Calculated properties

Task: estimate the r²SCAN result for Ca3ZnC (calcium zinc carbide) in Pm-3m.
Answer: ΔEf 0.10 eV per atom

Q: What does r2SCAN+rVV10 give for KLi2AgP2O7 in C2/c?
A: The ΔEf is -2.27 eV per atom.